DFT results

## reconstructed m-HfO2(001) (initially bare) with 8.5 per nm² of O→2 F substitutions, recoil ejection of HfF from the surface, kick along the outward normal to the group HfF as a whole, which has 1 Hf-O and 5 Hf-F bonds to the surface and whose Hf lies 1.57 Å below the highest atom, 1.06 nm² cell at 0 K, one trajectory after a recoil of 6.349 eV, the departing fragment being the kicked atoms with any ligands that hung on them, less any that have broken away
r2SCAN molecular dynamics results
remark: may be off, as the trajectory didn't conserve energy well
F_restore on the departing fragment, t = 310.56 fs: 0.49 eV/Å
F_restore on the departing fragment, t = 391.56 fs: -0.31 eV/Å